Compound; Symmetry; System; Method; Remark; Average electron effective mass [m_e]
AlSc2N3; Immm, #71; ε_biax = +1.5% in the (001) plane; PBEsol; doubtful; 0.30
HfZrO4 (hafnium zirconate); I41/a, #88; ε_biax = +2% in the (001) plane; r2SCAN; -; 0.86
H4MnO2Br2; C2/m, #12; -; PBEsol; "not the ground state; doubtful"; 1.92
AlGaN2; P3m1, #156; ε_biax = +1% in the (0001) plane; PBE; -; 0.22
CaCH2O3Cl; C2/m, #12; -; LDA; doubtful; 3.53
ScAlO3 (scandium orthoaluminate); R32, #155; -; PBEsol; -; 1.79
GeSi5C6; P31m, #157; -; LDA; -; 0.34
Ga3AlSc2N6; P2/m, #10; -; PBEsol; -; 0.24
Mg3GeO4; Cm; -; rev-vdW-DF2; -; 0.64
Ti2ZnCdO6; R3, #146; -; PW91; -; 2.83
TaLaMg2O6; R-3, #148; -; revPBE; -; 1.60
WMoSTe3; P3m1; +2% uniaxial strain along [11-20], other dimensions held; LDA; doubtful: the gap is so narrow that the bands may be inverted; 0.56
PbO; -; sheet; PBEsol; -; 0.31
PbCd3S2Se2; Pm, #6; -; PBE; -; 0.18
trigonal Se; P3221; +2.25% shear strain between [1-100] and [0001]; PBE+D3(BJ); -; 0.09
SeI2 (selenium(II) iodide); P42/mnm, #136; -; LDA; -; 0.39
PbCs4Cl6; R-3c, #167; ε_biax = -2.4% in the (11-20) plane; PBE; -; 1.18
Zn3Mg2O5; Imm2, #44; -; revPBE+D3(BJ); -; 0.30
Ti2N2O; Cmc21, #36; -; PW91; -; 0.93
Ni3Rb2S4; Fmmm, #69; -; LAK; -; 1.08
GaIn3S4; Pm, #6; -; r²SCAN+D3(BJ); -; 0.21
Sn3HfO8; Cmmm, #65; -; r2SCAN; -; 0.29
W5S6Se4; Cm, #8; -2.4% (001) biaxial strain, out-of-plane dimension fixed; LDA; doubtful; 0.49
Bi2AuAgK4; C2/m, #12; ε_biax = -1% in the (100) plane; LAK; -; 0.24